Simulation summary

r2SCAN+rVV10 run on FeK2GeTe4 [I-42m], +0.5% [001] uniaxial strain finished: largest spin moment on one atom = 3.505 μB, energy relative to the unstrained cell = 0.147 meV/atom, uniaxial stress, positive in tension = 0.298 GPa
TASK run on CuAgF6 [R-3] finished: largest spin moment on one atom = 0.094 μB
SOGGA run on RuPbTeO6 [P312], -2% biaxial strain parallel to (0001) finished: largest spin moment on one atom = 1.377 μB, energy relative to the unstrained cell = 9.678 meV/atom, mean in-plane stress, positive in tension = -5.381 GPa
DFT (PBEsol) run on NiLiBr4 [I-4] finished: largest spin moment on one atom = 1.508 μB